We ran PBEsol on MgCd2Se3 in No. 5 and found that its average volume per atom is 24.3 Å3/atom.
When InGaO3 in P61 is calculated with r²SCAN, the formation energy from the elements is -1.83 eV per atom.
We ran r²SCAN on a (010) slab of NbNiGe in No. 62 (d_slab = 7.5 Å) and found that its surface energy per unit area is 2.42 J m⁻².
When a (100) slab of MgPt2Ni in No. 139 (d_slab = 7.8 Å) is calculated with SevenNet-l3i5 (machine-learned potential), the surface energy per unit area is 1.68 J m⁻².
We ran OFR2 on La2BiO2 in No. 139 and found that its average DOS within approximately ±0.4 eV of the Fermi level is 0.177 states/eV per atom.
When a Sb_As center in AsP3 in No. 146 (1/18 substitution) is calculated with PBEsol, the ΔE_sub is 0.19 eV.
When an As_Ru center in CsCl-type RuAl (x_As = 6.25%) is calculated with r²SCAN, the average DOS within approximately ±0.4 eV of the Fermi level is 0.565 states/eV per atom.
We ran SOGGA on La2RuRh3Si2P2 in C2 and found that its calculated E_g is 0.00 eV.
When TiHf2PtSe8 in No. 10 is calculated with LDA (remark: doubtful: it includes the strain energy of another functional's geometry), the ΔE_mix vs. P2/m TiPt3Se8 and P2/m TiHf3Se8 is 29.51 meV atom⁻¹.
When a Te_Cd× center (site 3 of 5) in ordered CdS0.2Te0.8 in No. 8 (30 atoms/cell) is calculated with r²SCAN, the average outward displacement of the defect's nearest neighbors is 0.174 angstrom and the displacement d_max of the most displaced host atom is 0.350 angstrom.
When a V_Ge× center (site 8 of 12) in Ge6C in No. 160 (42 atoms/cell) is calculated with AM05, the average DOS within approximately ±0.4 eV of the Fermi level is 0.182 states/eV per atom.
When a V_O× center (3-fold site) in YWO4 in No. 65 (24 atoms/cell) is calculated with HSEsol+SOC, the average DOS within approximately ±0.4 eV of the Fermi level is 0.118 states/eV per atom.
When a slab model of the (101) surface of TiHg (thickness ≈ 14 Å, Pd substituted for the outermost Hg) is calculated with HSE06 (remark: doubtful), the magnetic moment per atom is 0.69 μ_B/atom.
We ran r2SCAN+D3(BJ) on AgInSe2O8 in No. 12 and found that its calculated maximum bandgap in the neighbourhood of the Fermi energy is 1.759 eV and its calculated energy gap between occupied and unoccupied states is 1.759 eV.
When a V_Cu× center (next to 12 Cu, 1 La and 1 Ni) in LaNiCu11 in No. 2 (26 atoms/cell) is calculated with HSE12s, the average DOS within approximately ±0.4 eV of the Fermi level is 0.271 states/eV per atom.
When a neutral I-on-Pd antisite in rubidium hexaiodopalladate(IV) in I4/m, no. 87 (cell size N_atoms = 36) is calculated with vdW-DF-cx, the calculated energy gap between occupied and unoccupied states is 0.000 eV.
We ran r²SCAN on a (100) slab of CsNaSb in No. 139 (d_slab = 10.9 Å) and found that its surface energy per unit area is 0.33 J m⁻².
When a (110) slab of BaScAuTe3 in No. 63 (d_slab = 4.2 Å) is calculated with PBEsol, the average nearest-neighbor distance is 2.791 angstrom, the vertical distance between the film's topmost and bottommost nuclei is 2.874 angstrom and the shortest interatomic contact is 2.627 angstrom.
We ran HSE06 on a (101) slab of CaLaCo4Ge4 in No. 123 (d_slab = 3.7 Å) (remark: doubtful: it includes the strain energy of another functional's geometry) and found that its surface energy per unit area is 1.57 J m⁻².
When Y2LuAlO6 in No. 148 is calculated with r²SCAN, the unit-cell parameter a is 5.607 angstrom and the c is 13.34 angstrom.
We ran r²SCAN on CaLaNiCu in No. 38 and found that its calculated E_g is 0.00 eV.
We ran PET-OMat-S (machine-learned potential) on BaAu3Si in No. 107 and found that its formation energy from the elements is -0.55 eV per atom.
We ran SG4 on a (001) slab of Nb2W in No. 139 (d_slab = 9.7 Å) and found that its surface energy per unit area is 2.91 J m⁻².
We ran HSE06 on Ru4SbAs3S4 in No. 1 and found that its average volume per atom is 16.5 Å3/atom.